crystal  space group  method  result
SrCa3Zn2W2O12  P1  LDA  crystallographic density D_x 6.498 g cm⁻³; mean nearest-neighbour distance 2.011 Å; cell length a 5.392 Å; unit-cell parameter b 5.553 Å; c-axis length 7.668 Å; average distance from Sr to its 8 nearest neighbors 2.558 Å
Ga2AlB3N3As3  P-62m  PBE+D3(BJ)  crystallographic density D_x 4.117 g cm⁻³; mean nearest-neighbour distance 1.885 Å; cell length a 5.685 Å; c-axis length 6.712 Å; average distance from Ga to its 3 nearest neighbors 1.915 Å; average distance from Al to its 3 nearest neighbors 1.854 Å
Hg2Y2Cs2SeS5  Amm2  r2SCAN  crystallographic density D_x 5.053 g cm⁻³; mean nearest-neighbour distance 2.743 Å; cell length a 10.85 Å; unit-cell parameter b 4.156 Å; c-axis length 15.81 Å; average distance from Se to its 3 nearest neighbors 2.793 Å
BiIn2Ag3O6  C2/m  PBE  crystallographic density D_x 7.223 g cm⁻³; mean nearest-neighbour distance 2.140 Å; cell length a 5.974 Å; unit-cell parameter b 10.35 Å; c-axis length 6.687 Å; interaxial angle β in the conventional cell 107.4 deg